Formula & Space group & Method & Result \\
\hline
ZrPd$_{8}$ & I4/mmm, #139 & DFT (r2SCAN) & shear modulus 58.1 GPa; Young modulus 158 GPa; Poisson's ratio ν 0.36; mass density 11.3 g/cc; bulk modulus 182 GPa; universal anisotropy index A^U 1.5 \\
C$_{14}$H$_{8}$N$_{6}$O$_{4}$Pb & P2$_{1}$2$_{1}$2, #18 & r2SCAN+rVV10 & number of electrons in occupied 2p states per O atom 4.7; centre of gravity of the occupied O 2p states with respect to the top of the valence band -3.54 eV; number of electrons in occupied 2p states per N atom 3.3; centre of gravity of the occupied N 2p states with respect to the top of the valence band -4.83 eV; number of electrons in occupied 1s states per H atom 0.6; centre of gravity of the occupied H 1s states with respect to the top of the valence band -6.64 eV \\
Y$_{3}$Ge$_{2}$ & P4/mbm, #127 & DFT (r2SCAN) & volume per atom 24.5 Å^3/atom \\
La$_{4}$Co$_{2}$Ag & Cmcm, #63 & DFT (r2SCAN) & lightness in the CIE L*a*b* color space 80; a* value 1; CIE 1976 b* coordinate 4; C*$_{ab}$ 4 \\
Y$_{2}$InSbO$_{7}$ & Imma, #74 & r2SCAN + spin-orbit coupling & spin splitting of the valence band 0.00 meV; k-linear spin-splitting coefficient of the valence band 0.00 eV Å; conduction-band spin splitting Δ$_{c}$ 0.00 meV; SOC-induced spin-splitting parameter α (conduction band) 0.00 eV Å \\
La$_{3}$Mg$_{3}$Pt$_{2}$Cu & P-62m, #189 & DFT (r2SCAN) & ρλ figure of merit along the worst transport axis 24.2 ×10⁻¹⁶ Ω m² \\
Ta$_{2}$Co$_{3}$Ir$_{3}$ & Pmmm, #47 & DFT (r2SCAN) & bulk modulus B 262 GPa \\
Ca$_{2}$MgIn$_{9}$ & P4/mmm, #123 & DFT (r2SCAN) & mean Bader charge on calcium atoms 1.31 e; mean Bader charge on magnesium atoms 1.48 e; mean Bader charge on indium atoms -0.45 e \\
Li$_{8}$SbS$_{6}$ & R-3, #148 & DFT (r2SCAN) & m* of holes parallel to the (001) plane 14 m_0; effective mass of holes in the c direction 15 m_0 \\
Hf$_{2}$In$_{4}$Ga & P4/mbm, #127 & DFT (r2SCAN) & ε$_{2}$ at 3 eV excluding the intraband (Drude) term 18; ε$_{2}$ at 5 eV excluding the intraband (Drude) term 9.1 \\
SrMg5In7 & Imm2 & DFT (r2SCAN) & ρλ figure of merit along the worst transport axis 17.9 ×10⁻¹⁶ Ω m² \\
MnIr$_{2}$Te$_{6}$ & C2/m, #12 & DFT (r2SCAN) & magnitude of m$_{s}$(Mn) with SOC 3.71 μ_B; total spin magnetic moment with spin-orbit coupling 3.08 μB per formula unit \\
C$_{11}$H$_{11}$IN$_{2}$O$_{2}$ & P-1, #2 & r2SCAN+rVV10 & E$_{hull}$ 292 meV atom⁻¹; cohesion energy 4.83 eV atom⁻¹; mass density 1.99 g/cc; ΔE$_{f}$ with SOC -0.112 eV atom⁻¹ \\
Nd$_{3}$CuSiS$_{7}$ & P6$_{3}$, #173 & DFT (r2SCAN) & bulk modulus B 72 GPa \\
LuSi & Cmcm, #63 & DFT (r2SCAN) & formation energy per atom -0.85 eV atom⁻¹ \\
AuInF$_{6}$ & P4$_{1}$2$_{1}$2, #92 & hybrid DFT (HSE06) & calculated bandgap energy 4.65 eV \\